Q: What does a collision-limit estimate on PBE0-D3(BJ) give for the gas-phase reaction BMe2(StBu) → BMe2 + StBu (remark: not checked against measurements)?
A: The log10 of an upper bound on the high-pressure rate constant in s⁻¹ at 200 °C is -27.6, the log10 of an upper bound on the high-pressure rate constant in s⁻¹ at 300 °C is -19.3 and the log10 of an upper bound on the high-pressure rate constant in s⁻¹ at 400 °C is -13.5.

Task: estimate the a collision-limit estimate on PBE0-D3(BJ) result for the gas-phase reaction Cr(C2Me2)(CO)5 → Cr(C2Me2)(CO)4 + CO (C2Me2: 2-butyne) (remark: not checked against measurements).
Answer: log10 of an upper bound on the high-pressure rate constant in s⁻¹ at 200 °C 9.9, log10 of an upper bound on the high-pressure rate constant in s⁻¹ at 300 °C 11.2 and log10 of an upper bound on the high-pressure rate constant in s⁻¹ at 400 °C 12.1

Task: estimate the a collision-limit estimate on r2SCAN-D4//PBE0-D3(BJ) result for the gas-phase reaction BiCl2(NEtMe) → BiCl2 + NEtMe (remark: not checked against measurements).
Answer: log10 of an upper bound on the high-pressure rate constant in s⁻¹ at 200 °C 1.0, log10 of an upper bound on the high-pressure rate constant in s⁻¹ at 300 °C 4.2 and log10 of an upper bound on the high-pressure rate constant in s⁻¹ at 400 °C 6.5

Q: What does a collision-limit estimate on r2SCAN-D4//PBE0-D3(BJ) give for the gas-phase reaction In(allyl)Me2 → InMe2 + allyl (remark: not checked against measurements)?
A: The log10 of an upper bound on the high-pressure rate constant in s⁻¹ at 200 °C is -1.1, the log10 of an upper bound on the high-pressure rate constant in s⁻¹ at 300 °C is 2.4 and the log10 of an upper bound on the high-pressure rate constant in s⁻¹ at 400 °C is 4.8.

Q: What does a collision-limit estimate on PBE0-D3(BJ) give for the gas-phase reaction ZrF4(PH3) → ZrF4 + PH3 (remark: not checked against measurements)?
A: The log10 of an upper bound on the high-pressure rate constant in s⁻¹ at 200 °C is 12.3 and the log10 of an upper bound on the high-pressure rate constant in s⁻¹ at 300 °C is 13.0.

Q: What does a collision-limit estimate on CCSD(T)//PBE0-D3(BJ) give for the gas-phase reaction GeH2Me2 → GeH2Me + Me (remark: not checked against measurements)?
A: The log10 of an upper bound on the high-pressure rate constant in s⁻¹ at 200 °C is -17.9, the log10 of an upper bound on the high-pressure rate constant in s⁻¹ at 300 °C is -11.6 and the log10 of an upper bound on the high-pressure rate constant in s⁻¹ at 400 °C is -7.1.

Q: What does a collision-limit estimate on ωB97M-V//PBE0-D3(BJ) give for the gas-phase reaction [Bi(OH)3]2 → 2 Bi(OH)3 (remark: not checked against measurements)?
A: The log10 of an upper bound on the high-pressure rate constant in s⁻¹ at 200 °C is 9.4, the log10 of an upper bound on the high-pressure rate constant in s⁻¹ at 300 °C is 11.2 and the log10 of an upper bound on the high-pressure rate constant in s⁻¹ at 400 °C is 12.4.

Q: What does a collision-limit estimate on ωB97M-V//PBE0-D3(BJ) give for the gas-phase reaction SiCl2(NMe2)2 → SiCl(NMe2)2 + Cl (remark: not checked against measurements)?
A: The log10 of an upper bound on the high-pressure rate constant in s⁻¹ at 200 °C is -36.3, the log10 of an upper bound on the high-pressure rate constant in s⁻¹ at 300 °C is -26.9 and the log10 of an upper bound on the high-pressure rate constant in s⁻¹ at 400 °C is -20.3.

Task: estimate the a collision-limit estimate on ωB97M(2)//PBE0-D3(BJ) result for the gas-phase reaction Cu(hfac)(C2H4) → Cu(hfac) + C2H4 (hfac: hexafluoroacetylacetonato) (remark: not checked against measurements).
Answer: log10 of an upper bound on the high-pressure rate constant in s⁻¹ at 200 °C -1.3, log10 of an upper bound on the high-pressure rate constant in s⁻¹ at 300 °C 2.1 and log10 of an upper bound on the high-pressure rate constant in s⁻¹ at 400 °C 4.5

Q: What does a collision-limit estimate on ωB97M(2)//PBE0-D3(BJ) give for the gas-phase reaction Cd(OtBu)2 → Cd(OtBu) + OtBu (remark: not checked against measurements)?
A: The log10 of an upper bound on the high-pressure rate constant in s⁻¹ at 200 °C is -13.2, the log10 of an upper bound on the high-pressure rate constant in s⁻¹ at 300 °C is -7.4 and the log10 of an upper bound on the high-pressure rate constant in s⁻¹ at 400 °C is -3.3.

Task: estimate the a collision-limit estimate on PBE0-D3(BJ) result for the gas-phase reaction TiF2Cl2 → TiF2Cl + Cl (remark: not checked against measurements).
Answer: log10 of an upper bound on the high-pressure rate constant in s⁻¹ at 200 °C -24.8, log10 of an upper bound on the high-pressure rate constant in s⁻¹ at 300 °C -17.5 and log10 of an upper bound on the high-pressure rate constant in s⁻¹ at 400 °C -12.4

Task: estimate the a collision-limit estimate on CCSD(T)//PBE0-D3(BJ) result for the gas-phase reaction BiH2(SiMe3) → BiH2 + SiMe3 (remark: not checked against measurements).
Answer: log10 of an upper bound on the high-pressure rate constant in s⁻¹ at 200 °C -7.5, log10 of an upper bound on the high-pressure rate constant in s⁻¹ at 300 °C -3.1 and log10 of an upper bound on the high-pressure rate constant in s⁻¹ at 400 °C 0.0